Simulation summary

| crystal | system | theory | remark | E_v(K) vs. top-surface vacuum level [eV] | VBM weight on layer 1 from the bottom [%] | VBM weight on layer 2 from the bottom [%] | CBM at 0.58 of Γ→K vs. vacuum (top surface) [eV] | wavefunction weight on layer 1 from the bottom at the conduction band edge E_c [%] | wavefunction weight on layer 2 from the bottom at the conduction band edge E_c [%] |
|---|---|---|---|---|---|---|---|---|---|
| a bilayer of H-MoSeTe (Se-Mo-Te from the bottom) in AbA CaC stacking | sites lettered from the bottom, anions in capitals | rev-vdW-DF2 with spin-orbit coupling | not checked against measurements | -4.264 | 98 | 2 | -3.647 | 9 | 91 |